Computed values

When the (10-11) surface of HfTi2WC4 (P63/mmc) is calculated with r²SCAN, the surface energy per unit area is 2.96 J m-2. We ran r2SCAN+rVV10 on the (001) face of B2TeO6 (P-1, #2) and found that its surface energy per unit area is 0.18 J m-2. When the (01-15) surface of NdAuS2 (R-3m) is calculated with r2SCAN+rVV10, the surface energy per unit area is 0.58 J m-2. When the (103) surface of Zn2OSe (I-42d) is calculated with r²SCAN, the surface energy per unit area is 0.65 J m-2. When the (150) face of Be2SiS2Br4 (Ibam, #72) is calculated with r²SCAN, the surface energy per unit area is 0.03 J m-2. When the (110) face of CaAl2SiO6 (C2, #5) is calculated with r²SCAN, the surface energy per unit area is 1.09 J m-2. When the (001) face of SmPt3Ge (P4mm, #99) is calculated with r²SCAN, the surface energy per unit area is 1.21 J m-2. When the (701) surface of Cu5Sb4Te5 (Imm2) is calculated with r²SCAN, the surface energy per unit area is 0.31 J m-2. When the (112) face of ScTiRh2SbTe (P-4m2, #115) is calculated with r²SCAN, the surface energy per unit area is 1.35 J m-2. We ran r²SCAN on the (001) surface of LuScTi4Ni8Pd10 (P4/mmm) (no spin) and found that its surface energy per unit area is 1.84 J m-2. We ran r²SCAN on the (001) surface of In3AsTe3 (Cm) and found that its surface energy per unit area is 0.38 J m-2. When the (100) surface of Si2ON2 (Ima2) is calculated with r²SCAN, the surface energy per unit area is 2.79 J m-2.